We ran r2SCAN on tetragonal Ca₂RhGa₁₂ in P4/mmm, tetragonal and found that its ratio of absorption cross-section to particle volume for a small sphere suspended in water at wavelengths of 400 to 700 nm is 12 μm²/μm³ and its ratio of absorption cross-section to particle volume for a small sphere suspended in water at wavelengths of 700 to 1350 nm is 4.8 μm²/μm³. When tetragonal SrCu₄SbP₂ in P4/mmm, tetragonal is calculated with r2SCAN, the ratio of absorption cross-section to particle volume for a small sphere suspended in water at wavelengths of 400 to 700 nm is 20 μm²/μm³ and the ratio of absorption cross-section to particle volume for a small sphere suspended in water at wavelengths of 700 to 1350 nm is 11 μm²/μm³. When orthorhombic La₃Pd₂Zn₉ in Immm, orthorhombic is calculated with r2SCAN, the ratio of absorption cross-section to particle volume for a small sphere suspended in water at wavelengths of 400 to 700 nm is 20 μm²/μm³ and the ratio of absorption cross-section to particle volume for a small sphere suspended in water at wavelengths of 700 to 1350 nm is 4.3 μm²/μm³. When InSnSe2 in I4mm is calculated with r2SCAN+rVV10, the ratio of absorption cross-section to particle volume for a small sphere suspended in water at wavelengths of 400 to 700 nm is 10 μm²/μm³ and the ratio of absorption cross-section to particle volume for a small sphere suspended in water at wavelengths of 700 to 1350 nm is 4.0 μm²/μm³. When hexagonal Mo₂FeCo₃ in P6₃/mmc, hexagonal is calculated with r2SCAN, the ratio of absorption cross-section to particle volume for a small sphere suspended in water at wavelengths of 400 to 700 nm is 8.9 μm²/μm³ and the ratio of absorption cross-section to particle volume for a small sphere suspended in water at wavelengths of 700 to 1350 nm is 3.2 μm²/μm³. We ran r2SCAN on Zr5Te in C2/m and found that its ratio of absorption cross-section to particle volume for a small sphere suspended in water at wavelengths of 400 to 700 nm is 15 μm²/μm³ and its ratio of absorption cross-section to particle volume for a small sphere suspended in water at wavelengths of 700 to 1350 nm is 4.4 μm²/μm³. We ran r2SCAN on cubic VCr₂Ru in F4̄3m, cubic and found that its ratio of absorption cross-section to particle volume for a small sphere suspended in water at wavelengths of 400 to 700 nm is 8.2 μm²/μm³ and its ratio of absorption cross-section to particle volume for a small sphere suspended in water at wavelengths of 700 to 1350 nm is 3.0 μm²/μm³. When tetragonal Sr₂PdAg₃In₄ in P4̄m2, tetragonal is calculated with r2SCAN, the ratio of absorption cross-section to particle volume for a small sphere suspended in water at wavelengths of 400 to 700 nm is 34 μm²/μm³ and the ratio of absorption cross-section to particle volume for a small sphere suspended in water at wavelengths of 700 to 1350 nm is 3.6 μm²/μm³. We ran r2SCAN on orthorhombic BaRhIn₃ in Cmmm, orthorhombic and found that its ratio of absorption cross-section to particle volume for a small sphere suspended in water at wavelengths of 400 to 700 nm is 19 μm²/μm³ and its ratio of absorption cross-section to particle volume for a small sphere suspended in water at wavelengths of 700 to 1350 nm is 6.1 μm²/μm³. When monoclinic V₆C₅ in C2/m, monoclinic is calculated with r2SCAN, the ratio of absorption cross-section to particle volume for a small sphere suspended in water at wavelengths of 400 to 700 nm is 15 μm²/μm³ and the ratio of absorption cross-section to particle volume for a small sphere suspended in water at wavelengths of 700 to 1350 nm is 4.4 μm²/μm³. We ran r2SCAN on NbRhZn2 in Pmmn and found that its ratio of absorption cross-section to particle volume for a small sphere suspended in water at wavelengths of 400 to 700 nm is 14 μm²/μm³ and its ratio of absorption cross-section to particle volume for a small sphere suspended in water at wavelengths of 700 to 1350 nm is 3.2 μm²/μm³. We ran r2SCAN on cubic TiCoPtZn in F4̄3m, cubic and found that its ratio of absorption cross-section to particle volume for a small sphere suspended in water at wavelengths of 400 to 700 nm is 9.7 μm²/μm³ and its ratio of absorption cross-section to particle volume for a small sphere suspended in water at wavelengths of 700 to 1350 nm is 3.9 μm²/μm³. We ran r2SCAN on orthorhombic La₁₂GaSi₅ in Immm, orthorhombic and found that its ratio of absorption cross-section to particle volume for a small sphere suspended in water at wavelengths of 400 to 700 nm is 17 μm²/μm³ and its ratio of absorption cross-section to particle volume for a small sphere suspended in water at wavelengths of 700 to 1350 nm is 4.6 μm²/μm³. We ran r2SCAN on cubic Sr₂Ca₆Ni in Fm3̄m, cubic and found that its ratio of absorption cross-section to particle volume for a small sphere suspended in water at wavelengths of 400 to 700 nm is 62 μm²/μm³ and its ratio of absorption cross-section to particle volume for a small sphere suspended in water at wavelengths of 700 to 1350 nm is 7.5 μm²/μm³. We ran r2SCAN on tetragonal BaLaB₁₂ in P4/mmm, tetragonal and found that its ratio of absorption cross-section to particle volume for a small sphere suspended in water at wavelengths of 400 to 700 nm is 6.7 μm²/μm³ and its ratio of absorption cross-section to particle volume for a small sphere suspended in water at wavelengths of 700 to 1350 nm is 20 μm²/μm³. We ran r2SCAN+rVV10 on Ni2Te3Se in C2/m and found that its ratio of absorption cross-section to particle volume for a small sphere suspended in water at wavelengths of 400 to 700 nm is 21 μm²/μm³ and its ratio of absorption cross-section to particle volume for a small sphere suspended in water at wavelengths of 700 to 1350 nm is 4.0 μm²/μm³.